Calculated properties

1. [Fe(C2H3N)(H2O)5]³⁺(aq), octahedral, sextet, ligand bound by 1 N; ligand, in any protonation state: acetonitrile: B3LYP-D4/C-PCM with no outer waters bond length from Fe to the ligand's N 2.053 Å, shortest bond length from Fe to water 2.034 Å, longest bond length from Fe to water 2.042 Å